Task: estimate the PBEsol result for ordered In0.75Ga0.25As0.25Sb0.75 (space group Cm) (-1.5% [100] uniaxial strain).
Answer: unit-cell edge length a 14.52 Å, b lattice parameter 4.474 Å, lattice parameter c 7.780 Å, ρ_calc 5.695 g/cm3, mean nearest-neighbour distance 2.640 Å and d_min(In–first shell) 2.644 Å